Computed values

orthorhombic Ir₅Ni in Cmmm; OFR2; density of states within about 0.2 eV of the Fermi level: 1.272 states/eV per atom
monoclinic ordered Ba₁.₅Ca₀.₅LaN₂ in Pm, at 4.5 GPa; BEEF-vdW; density of states within about 0.2 eV of the Fermi level: 0.331 states/eV per atom
orthorhombic La₄SbTe₃ in Cmmm, on the lattice of La4AsTe3; r2SCAN+SOC; density of states within about 0.2 eV of the Fermi level: 0.518 states/eV per atom
orthorhombic NiAgF₄ in Cmmm; SCAN+rVV10 (remark: doubtful: the cells may be in different spin or electronic states, so their differences needn't come from the stated change); density of states within about 0.2 eV of the Fermi level: 0.248 states/eV per atom
tetragonal MgZrZn in P4/nmm; PBEsol; density of states within about 0.2 eV of the Fermi level: 0.564 states/eV per atom; Young's modulus (Hill average): 97.18 GPa; elastic constant C11: 120.8 GPa; elastic constant C12: 40.50 GPa; elastic constant C13: 54.94 GPa; elastic constant C33: 88.58 GPa
rhombohedral InMoN₂ in R3̄m; vdW-DF-cx; density of states within about 0.2 eV of the Fermi level: 0.626 states/eV per atom; mean Fermi velocity: 3.705 10⁵ m/s
ScNi2 in Fd-3m; r2SCAN+rVV10; density of states within about 0.2 eV of the Fermi level: 0.671 states/eV per atom
Pt6InSb in P4/mmm; LDA; density of states within about 0.2 eV of the Fermi level: 0.371 states/eV per atom
In2O in R-3m; LDA; density of states within about 0.2 eV of the Fermi level: 0.198 states/eV per atom
trigonal TiMoTaC₃ in P3m1, -3% uniaxial strain along [0001]; HSE06; density of states within about 0.2 eV of the Fermi level: 0.258 states/eV per atom
monoclinic Sr₃Al₂Cd₄ in C2/m; HISS; density of states within about 0.2 eV of the Fermi level: 0.389 states/eV per atom
tetragonal Fe₂RuAl₃ in P4/mmm; PBEsol (remark: doubtful: it relaxed to a cell whose proportions differ from the given one's by over 8%); density of states within about 0.2 eV of the Fermi level: 0.948 states/eV per atom; spin polarisation near the Fermi level: -50.31 %; largest spin moment on one atom: 0.780 μB
tetragonal Cs₂WCl₄I₂ in I4/mmm; r2SCAN+SOC (remark: doubtful: the average over energy may be far from the value at the Fermi level itself, and can even change the other way); density of states within about 0.2 eV of the Fermi level: 1.022 states/eV per atom
tetragonal AgZn₅ in P4/mmm; WC; density of states within about 0.2 eV of the Fermi level: 0.271 states/eV per atom
tetragonal WGe₂ in I4/mmm, +1.2% biaxial strain in the (110) plane; HSE12s; density of states within about 0.2 eV of the Fermi level: 0.129 states/eV per atom; energy relative to the unstrained cell: 6.640 meV/atom; mean in-plane stress, positive in tension: 5.809 GPa
orthorhombic Nb₃AlN in Cmcm, on the lattice of Nb3GaN; PBEsol; density of states within about 0.2 eV of the Fermi level: 0.532 states/eV per atom; shear modulus (Hill average): 104.6 GPa; Young's modulus (Hill average): 271.0 GPa; Poisson's ratio (Hill average): 0.295; longitudinal speed of sound in a polycrystal: 6.952 km/s; transverse speed of sound in a polycrystal: 3.745 km/s
tetragonal TaS₂ in P4₂/mnm; optB86b-vdW; density of states within about 0.2 eV of the Fermi level: 0.469 states/eV per atom
Pd2Au3AgIn3 in P-62m, at 5 GPa; LDA; density of states within about 0.2 eV of the Fermi level: 0.329 states/eV per atom
RuNi3Pt2 in P3m1, on the lattice of RuNi3Cu2; r2SCAN; density of states within about 0.2 eV of the Fermi level: 1.053 states/eV per atom; spin polarisation near the Fermi level: -40.85 %; largest spin moment on one atom: 0.782 μB
monoclinic La₃Au₂Sn₄ in C2/m; HSEsol+SOC; density of states within about 0.2 eV of the Fermi level: 0.408 states/eV per atom
Re3Ir in Pm-3m, +2% biaxial strain in the (001) plane; MN12-L; density of states within about 0.2 eV of the Fermi level: 0.713 states/eV per atom; mean Fermi velocity: 5.574 10⁵ m/s
V3Mn3Sb2 in R32; r2SCAN (remark: doubtful: a missing or small moment may come from starting with too little spin, or none); density of states within about 0.2 eV of the Fermi level: 0.917 states/eV per atom
tetragonal HfIrFeB₂ in I4̄m2; r2SCAN+rVV10; density of states within about 0.2 eV of the Fermi level: 0.579 states/eV per atom
Ti3MoB4 in R-3m, on the lattice of Ti3CrB4; vdW-DF3-opt2; density of states within about 0.2 eV of the Fermi level: 0.379 states/eV per atom